DFT results

According to PBEsol, tetragonal Hf₂SrBaO₆ (space group No. 123) (remark: without LO-TO splitting) has a top zone-centre optical mode of 817 cm^-1.